DFT results

ordered Ga0.75Al0.25N in R-3m, -0.75% biaxial strain in the (0001) plane by r²SCAN+D3(BJ) -> hole mass (harmonic mean over directions) 0.713 m_e
Ga4Se3S in P3m1 by rev-vdW-DF2 -> hole mass (harmonic mean over directions) 0.246 m_e
Ca2TiSiO6 in Fm-3m, +1.5% biaxial strain in the (001) plane by DFT-r2SCAN (remark: doubtful) -> hole mass (harmonic mean over directions) 1.078 m_e
Ga2InP3 in Cm, +1.5% uniaxial strain along [100] by DFT-r2SCAN -> hole mass (harmonic mean over directions) 0.280 m_e
Al5GaP6 in P3m1, on the lattice of GaAl5As6 by DFT-r2SCAN -> hole mass (harmonic mean over directions) 0.322 m_e
HgSr2B2O6 in R-3m, -3% biaxial strain in the (0001) plane by LAK (remark: doubtful) -> hole mass (harmonic mean over directions) 1.239 m_e
TiZrPbSrO6 in Pmm2 by DFT-PBEsol -> hole mass (harmonic mean over directions) 0.553 m_e, shear modulus (Hill average) 38.62 GPa, Young's modulus (Hill average) 105.1 GPa
Cd4SeTe3 in Pmm2 by DFT-r2SCAN -> hole mass (harmonic mean over directions) 0.219 m_e
HfZrO4 in Pc, at 10 GPa by DFT-PBEsol -> hole mass (harmonic mean over directions) 1.576 m_e
La2ScAlO6 in I4/m, +1.6% biaxial strain in the (001) plane, other dimensions held by DFT-r2SCAN (remark: doubtful) -> hole mass (harmonic mean over directions) 1.168 m_e
PbSnHf2O6 in P4/mmm by optB88-vdW (remark: doubtful) -> hole mass (harmonic mean over directions) 0.451 m_e
MgCdAl4O8 in F-43m by DFT-r2SCAN -> hole mass (harmonic mean over directions) 1.116 m_e